DFT results

| formula | space group | case | method | remark | result |
|---|---|---|---|---|---|
| Rb2CuVS4 | Fddd | electrons | r2SCAN with spin–orbit coupling | The undoped crystal's own electrons and holes change the coefficient by 10 μV/K or more up to 10¹⁸ per cm³ at 900 K, and the second set's often at heavier doping and lower temperature too. Those values hang on the gap, and on giving electrons and holes the same relaxation time. r2SCAN usually makes a gap too narrow. HSE06 gives these bands a gap of 2.32 eV | Seebeck coefficient at 600 K (doping 1e+18 per cm³) -756 μV/K; Seebeck coefficient at 600 K (doping 1e+19 per cm³) -557 μV/K; Seebeck coefficient at 600 K (doping 1e+20 per cm³) -359 μV/K; Seebeck coefficient at 600 K (doping 1e+21 per cm³) -166 μV/K |
| Sr8PtSi2O14 | C2, no. 5 | negative charge carriers (e⁻) | HSE06 with spin–orbit coupling | - | Seebeck coefficient at 600 K (doping 1e+18 per cm³) -724 μV/K; Seebeck coefficient at 600 K (doping 1e+19 per cm³) -526 μV/K; Seebeck coefficient at 600 K (doping 1e+20 per cm³) -326 μV/K; Seebeck coefficient at 600 K (doping 1e+21 per cm³) -118 μV/K |
| Ca(HSeO3)2·H2O | P-1, no. 2 | p-type transport | HSE06 with spin–orbit coupling | The holes are so heavy that they may hop rather than move in bands, which the calculation assumes | Seebeck coefficient at 600 K (doping 1e+18 per cm³) 761 μV/K; Seebeck coefficient at 600 K (doping 1e+19 per cm³) 563 μV/K; Seebeck coefficient at 600 K (doping 1e+20 per cm³) 364 μV/K; Seebeck coefficient at 600 K (doping 1e+21 per cm³) 157 μV/K |
| C12H6Li2O4 | P21/c, no. 14 | p-type transport | HSE06 with spin–orbit coupling | - | Seebeck coefficient at 600 K (doping 1e+18 per cm³) 748 μV/K; Seebeck coefficient at 600 K (doping 1e+19 per cm³) 549 μV/K; Seebeck coefficient at 600 K (doping 1e+20 per cm³) 350 μV/K; Seebeck coefficient at 600 K (doping 1e+21 per cm³) 147 μV/K |
| BaPd2Se4 | P21/m | electrons | HSE06 with spin–orbit coupling | - | Seebeck coefficient at 600 K (doping 1e+18 per cm³) -533 μV/K; Seebeck coefficient at 600 K (doping 1e+19 per cm³) -336 μV/K; Seebeck coefficient at 600 K (doping 1e+20 per cm³) -152 μV/K; Seebeck coefficient at 600 K (doping 1e+21 per cm³) -33 μV/K |
| scheelite-type CaMoO4 | I41/a | holes | r2SCAN with spin–orbit coupling | - | Seebeck coefficient at 600 K (doping 1e+18 per cm³) 815 μV/K; Seebeck coefficient at 600 K (doping 1e+19 per cm³) 616 μV/K; Seebeck coefficient at 600 K (doping 1e+20 per cm³) 418 μV/K; Seebeck coefficient at 600 K (doping 1e+21 per cm³) 223 μV/K |
| CaAg2MgF6 | P21/c, no. 14 | negative charge carriers (e⁻) | r2SCAN with spin–orbit coupling | - | Seebeck coefficient at 600 K (doping 1e+18 per cm³) -499 μV/K; Seebeck coefficient at 600 K (doping 1e+19 per cm³) -303 μV/K; Seebeck coefficient at 600 K (doping 1e+20 per cm³) -127 μV/K |
| Ca2MgBiSb | Cmc21 | electrons | HSE06 with spin–orbit coupling | - | Seebeck coefficient at 600 K (doping 1e+18 per cm³) -308 μV/K; Seebeck coefficient at 600 K (doping 1e+19 per cm³) -273 μV/K; Seebeck coefficient at 600 K (doping 1e+20 per cm³) -107 μV/K |
| Ca2WO5 | P21/c, no. 14 | p-type transport | r2SCAN with spin–orbit coupling | The holes are so heavy that they may hop rather than move in bands, which the calculation assumes | Seebeck coefficient at 600 K (doping 1e+18 per cm³) 798 μV/K; Seebeck coefficient at 600 K (doping 1e+19 per cm³) 599 μV/K; Seebeck coefficient at 600 K (doping 1e+20 per cm³) 401 μV/K; Seebeck coefficient at 600 K (doping 1e+21 per cm³) 207 μV/K |
| gamma-TaON | - | p-type transport | r2SCAN with spin–orbit coupling | - | Seebeck coefficient at 600 K (doping 1e+18 per cm³) 769 μV/K; Seebeck coefficient at 600 K (doping 1e+19 per cm³) 571 μV/K; Seebeck coefficient at 600 K (doping 1e+20 per cm³) 373 μV/K; Seebeck coefficient at 600 K (doping 1e+21 per cm³) 176 μV/K |
| Ba2BiScO5 | Cmc21, no. 36 | p-type transport | HSE06 with spin–orbit coupling | The holes are so heavy that they may hop rather than move in bands, which the calculation assumes | Seebeck coefficient at 600 K (doping 1e+18 per cm³) 818 μV/K; Seebeck coefficient at 600 K (doping 1e+19 per cm³) 619 μV/K; Seebeck coefficient at 600 K (doping 1e+20 per cm³) 421 μV/K; Seebeck coefficient at 600 K (doping 1e+21 per cm³) 223 μV/K |
| alpha-Hg2MoO4 | - | p-type transport | HSE06 with spin–orbit coupling | - | Seebeck coefficient at 600 K (doping 1e+18 per cm³) 642 μV/K; Seebeck coefficient at 600 K (doping 1e+19 per cm³) 444 μV/K; Seebeck coefficient at 600 K (doping 1e+20 per cm³) 258 μV/K; Seebeck coefficient at 600 K (doping 1e+21 per cm³) 111 μV/K |
| KInBr3 | P-3, no. 147 | p-type transport | HSE06 with spin–orbit coupling | - | Seebeck coefficient at 600 K (doping 1e+18 per cm³) 684 μV/K; Seebeck coefficient at 600 K (doping 1e+19 per cm³) 485 μV/K; Seebeck coefficient at 600 K (doping 1e+20 per cm³) 288 μV/K; Seebeck coefficient at 600 K (doping 1e+21 per cm³) 95 μV/K |
| stillwellite-type BaBAsO5 | - | negative charge carriers (e⁻) | r2SCAN with spin–orbit coupling | - | Seebeck coefficient at 600 K (doping 1e+18 per cm³) -505 μV/K; Seebeck coefficient at 600 K (doping 1e+19 per cm³) -309 μV/K; Seebeck coefficient at 600 K (doping 1e+20 per cm³) -133 μV/K |
| SrAlSi5O2N7 | P1, no. 1 | p-type transport | r2SCAN with spin–orbit coupling | - | Seebeck coefficient at 600 K (doping 1e+18 per cm³) 692 μV/K; Seebeck coefficient at 600 K (doping 1e+19 per cm³) 494 μV/K; Seebeck coefficient at 600 K (doping 1e+20 per cm³) 299 μV/K; Seebeck coefficient at 600 K (doping 1e+21 per cm³) 121 μV/K |
| LiH4IO6·H2O | P-1, no. 2 | negative charge carriers (e⁻) | r2SCAN with spin–orbit coupling | - | Seebeck coefficient at 600 K (doping 1e+18 per cm³) -558 μV/K; Seebeck coefficient at 600 K (doping 1e+19 per cm³) -361 μV/K; Seebeck coefficient at 600 K (doping 1e+20 per cm³) -176 μV/K; Seebeck coefficient at 600 K (doping 1e+21 per cm³) -45 μV/K |